r²SCAN run on orthorhombic Cu2Mg2O3 in Cmm2, #35 finished: total magnetic moment per atom = 0.02 Bohr magnetons per atom
PBE0 with 43% exact exchange run on triclinic Ag2RuCO2F6 in P-1, #2, share: 43 finished: E_g (PBE0, α = 43%) = 5.53 eV
GGA-PBEsol run on rhombohedral ScAuSn4 in R3m, #160 finished: enthalpy of formation = -0.33 eV/atom
r²SCAN run on monoclinic LiYFe2Te4 in P2/m, #10 finished: crystal density = 5.84 g/cc, atomisation energy per atom = 3.70 eV/atom